Computed values

| formula | space group | case | functional | mean outward displacement of first-shell atoms from the defect site [Å] | largest displacement of a host atom [Å] |
|---|---|---|---|---|---|
| ordered Sr0.5Ba0.5F2 | P4/mmm | neutral strontium antisite on the barium site, 24-atom cell | PBEsol | -0.087 | 0.088 |